Computed values

1. clean Ru(0001), band of the antisymmetric Pt-C stretch of CH3 bonded to Pt (2 modes per cell) at the reacting site after the step Pt(MeCp)Me3 → C9H15Pt* + H* (Pt(MeCp)Me3 dissociates at a C-H bond of the ring's methyl), computational cell 1.0 nm² in area: rev-vdW-DF2 (remark: not checked against measurements; the product may have lower forms) infrared intensity I_⊥ (per cell, field perpendicular to the surface plane) 2.9 km/mol